{"formula": "barium-doped ZrO2 in the polar Pca2_1 phase, Ba on 3.12% of cation sites with compensating V_O on 1.56% of O sites", "case": "coherent with the (001) plane of the polar phase at +3% biaxial strain, in its own most stable orientation, one SQS supercell (Zr31BaO63)", "xc": "r²SCAN+rVV10", "mean Bader charge of Ba [e]": 1.54, "mean Bader charge of Zr [e]": 2.68, "mean Bader charge of O [e]": -1.34}
{"formula": "underdense amorphous InGaZnO4 of density 5.53 g/cm³", "case": "Ga atom (bonded to 4 O at 1.84 to 1.88 Å), no defects, quench #4", "xc": "r²SCAN with semicore states", "remark": "such values missed their lab check; a learned potential made the glass", "quadrupole coupling C_Q of ⁷¹Ga [MHz]": -14.6}
{"formula": "InGaZnO4 (R3m) with Ge on 25% of the Zn sites (3.1×10²¹ cm⁻³)", "case": "crystal with Ga and Zn in separate layers, periodic array of neutral dopants, at the undoped r2SCAN lattice, no spin-orbit coupling", "xc": "HSE06 on r²SCAN geometries", "remark": "not checked against measurements", "Fermi level above the conduction band edge (undoped host with as many electrons in rigid bands) [eV]": 2.748, "density of states at the Fermi level (undoped host with as many electrons in rigid bands) [per eV per cm³]": 5.3e+21}
{"formula": "electron-attachment-induced cleavage of vapor-phase InClI2 into neutral InI2 and the atomic chlorine anion", "xc": "r²SCAN-D4//ωB97X-D3(BJ)", "remark": "not checked against measurements", "thermochemical threshold energy at 0 K [eV]": -0.02}
{"formula": "monoclinic HfO2", "case": "Cr_Hf center, charge 0, spin 1, about C1 symmetry, nucleus: Cr with 6 O at 1.80 to 2.28 Å, part of the defect and with the most spin", "xc": "DD-PBE0 on HSE06 geometries", "remark": "not checked against measurements", "quadrupole coupling eQVzz/h of ⁵³Cr [MHz]": 23.4}
{"formula": "the gas-phase reaction Nb(CH3O)5 → Nb(CH3O)3(HCHO) + CH3OH", "xc": "optB88-vdW//PBE0-D3(BJ)", "remark": "the same calculation in ωB97M-V missed its lab check on main-group barriers", "activation enthalpy at 298 K (one step) [kJ/mol]": 166.3}
{"formula": "one H atom captured in an O vacancy in a-InGaZnO_x (In:Ga:Zn = 4:2:3)", "case": "site-averaged", "xc": "HSE06", "remark": "a learned potential made the glass; not checked against measurements; the RPA puts such levels lower in energy; leaves out sites that trap nothing, so probably too deep for the whole film; some of its traps are shallow in r2SCAN, and may ionise in a larger cell", "transition level below conduction band (+1/-1) [eV]": -0.81, "transition level below conduction band (+1/-1, after any downhill hop at each charge) [eV]": -0.94}
{"formula": "hydroxyl-covered wurtzite-type ZnO(0001) bearing 5.6 bridge-bonded OH groups per square nanometer", "case": "surface Zn atom (bonded to 3 O, and to Br of the adsorbate; 1.4 Å below the adsorbate-free surface's top heavy atom; one of 2 alike) beside reacted HBr (split into Br (on Zn) and H (on O)), coverage = 0.92/nm2", "xc": "r²SCAN+rVV10", "remark": "the slab has an unscreened polarization field; other products may be lower", "shortest bond length Zn-O [Å]": 1.92, "longest bond length Zn-O [Å]": 1.95, "bond length Zn-Br (to the adsorbate) [Å]": 2.63}
{"formula": "step with initial state CH* and final state C* + H* on Rh (211)", "xc": "harmonic transition-state theory on optB88-vdW//rev-vdW-DF2", "remark": "the same calculation in rev-vdW-DF2 missed its lab check on barriers", "log10 of the forward rate constant in s⁻¹ (200 °C)": 5.8, "log10 of the forward rate constant in s⁻¹ (300 °C)": 7.1, "log10 of the forward rate constant in s⁻¹ (400 °C)": 8.0, "log10 of the backward rate constant in s⁻¹ (300 °C, per site at unit coverages)": 5.4}
{"formula": "barium-doped ZrO2 in the polar Pca2_1 phase, Ba on 3.12% of cation sites with compensating V_O on 1.56% of O sites", "case": "zero stress, single Zr31BaO63 SQS, homogeneous polarization switching via Pbcm, O ions crossing the cation planes", "xc": "r²SCAN+rVV10", "remark": "not checked against measurements", "switching barrier [meV per formula unit]": 125.4, "energy of the reversed state relative to the start, with the dopants left in place [meV per formula unit]": -0.1, "spontaneous polarization (half the charge switched along c) [μC/cm²]": 63.4}
{"formula": "MgO", "sg": "Fm-3m", "case": "recoiling O atom, bonded to 6 Mg, 184-atom cell at 0 K, kicked along [-0.38 0.53 1], 33° from pointing at a bonded neighbour, on a line that passes 1.1 Å from the Mg atom 1.8 Å ahead, one trajectory after a recoil of 35.7 eV", "xc": "r²SCAN", "remark": "not checked against measurements", "potential energy over the perfect crystal's (at the trajectory's highest frame) [eV]": 27.39}
{"formula": "HCOOH on an initially clean (100) surface of TiN", "case": "adsorbed as the whole molecule, 0.86 per square nanometre", "xc": "rev-vdW-DF2", "remark": "the program warned about an electronic state; at best metastable, as a reacted form is lower in r2SCAN+rVV10", "shortest bond from adsorbate O to surface Ti [Å]": 2.20}
{"formula": "reaction Ti(N(CH3)2)4(g) + 3 Al(CH3)3(g) + 5/2 H2(g) → Al3Ti(s) + 4 CH3NCH2(g) + 9 CH4(g)", "xc": "ωB97M(2) with measured sublimation enthalpies and rev-vdW-DF2's formation energy of the solid", "remark": "the same calculation in ωB97M-V missed its lab check", "reaction enthalpy at 298 K [eV]": -1.00}
{"formula": "AlAs", "case": "As_Al center, charge +2, atom: Al with 4 As at 2.44 to 2.52 Å, 4.1 Å from the defect", "xc": "r²SCAN ΔSCF", "remark": "such values missed their lab check, which had only other elements", "core-level Al 2p binding-energy shift (relative to the perfect crystal) [eV]": 0.64, "initial-state part of the Al 2p shift (relative to the perfect crystal) [eV]": 0.66, "final-state (screening) part of the Al 2p shift (relative to the perfect crystal) [eV]": -0.02}
{"formula": "reaction Ru(tmm)(CO)* → Ru(CO)* + tmm* on Ru/Si-terminated CsCl-type RuSi(110)", "case": "tmm: trimethylenemethane", "xc": "r²SCAN+rVV10//rev-vdW-DF2", "remark": "this method puts whole depositions too far uphill", "reaction energy (each species adsorbed separately) [eV]": 1.00}
{"formula": "a-Al2O3 (7.2 OH/nm²)", "case": "reaction O-[C4H12NSi]* + WCl5 → O-WCl4* + [C4H12NSi]Cl at a full inhibitor layer of bis(dimethylamino)dimethylsilane (bound by SiMe2(NMe2)2 + H* → SiC4H12N* + C2H7N; 1.8 per nm²), less one molecule per cell,, 1.11 nm² supercell", "xc": "r²SCAN+rVV10", "remark": "an unconfirmed saddle; one patch of a glass that a learned potential made; other bonds change too; the slab has a lower form", "reacting Si-Cl distance at the transition state [Å]": 2.20, "reacting W-O distance at the transition state [Å]": 1.79, "reacting Si-O distance at the transition state [Å]": 2.03, "reacting W-Cl distance at the transition state [Å]": 2.62}